Calculated properties

formula; symmetry; system; theory; result
Ni2Cu3Ag3Al2; Pm; -; r²SCAN; "electronic density of states near the Fermi level (within about 0.2 eV) 0.484 states/eV per atom; spin polarisation in the vicinity of the Fermi level -28.49 %; max. atomic spin moment m_s 0.531 μ_B"
Zr2PdCu3Al2; P3m1; -; r²SCAN; electronic density of states near the Fermi level (within about 0.2 eV) 0.367 states/eV per atom
Zr2AgNi3In2; P-4m2; -; r²SCAN; "electronic density of states near the Fermi level (within about 0.2 eV) 0.632 states/eV per atom; G_VRH 47.86 GPa; VRH Young's modulus 129.0 GPa; elastic stiffness constant C11 219.9 GPa; elastic stiffness constant C12 84.05 GPa; elastic stiffness constant C13 121.8 GPa"
NbMnFe; Imma; uniaxial strain ε = +1% along [100]; GGA-PBEsol; "electronic density of states near the Fermi level (within about 0.2 eV) 1.289 states/eV per atom; E_strained − E_unstrained 1.118 meV per atom; tension-positive uniaxial stress 2.917 GPa"
Nb2GeSTe; P3m1; -; optB88-vdW; electronic density of states near the Fermi level (within about 0.2 eV) 0.535 states/eV per atom
dizirconium silicide; I4/mcm; uniaxial strain ε = -2.4% along [110]; HSE; electronic density of states near the Fermi level (within about 0.2 eV) 0.299 states/eV per atom
CaInSn; P63/mmc; under 2 GPa; HISS; electronic density of states near the Fermi level (within about 0.2 eV) 0.239 states/eV per atom
Ru2CoAgAl6; Amm2; -; HISS; electronic density of states near the Fermi level (within about 0.2 eV) 0.242 states/eV per atom
Ti3SiC; Cmcm; -; r²SCAN; "electronic density of states near the Fermi level (within about 0.2 eV) 0.586 states/eV per atom; G_VRH 115.4 GPa; VRH Young's modulus 283.4 GPa; VRH Poisson's ratio 0.228; v_L (polycrystal) 8.517 km s⁻¹; transverse elastic wave velocity in the polycrystal 5.056 km s⁻¹"
Zn2GaMg; Pmma; -; HISS; electronic density of states near the Fermi level (within about 0.2 eV) 0.260 states/eV per atom
Ba3Ga4Si2; C2/m; -; vdW-DF; electronic density of states near the Fermi level (within about 0.2 eV) 0.445 states/eV per atom
Cu2GeSTe2; Imm2; -; HSE; electronic density of states near the Fermi level (within about 0.2 eV) 0.127 states/eV per atom
Ti5Cr; Cmmm; [001], [010] shear strain component = +4.5%; GGA-PBEsol; "electronic density of states near the Fermi level (within about 0.2 eV) 1.315 states/eV per atom; E_strained − E_unstrained 4.326 meV per atom; τ_shear 2.010 GPa"
CoPt4Ni3; I4/mmm; -; GGA-PBEsol; "electronic density of states near the Fermi level (within about 0.2 eV) 1.407 states/eV per atom; spin polarisation in the vicinity of the Fermi level -58.12 %; max. atomic spin moment m_s 1.899 μ_B"
nickel carbide; P6322; +2.25% equibiaxial strain in (10-10); OFR2; electronic density of states near the Fermi level (within about 0.2 eV) 0.652 states/eV per atom
SrInB2O6; R-3; -; r²SCAN; electronic density of states near the Fermi level (within about 0.2 eV) 0.573 states/eV per atom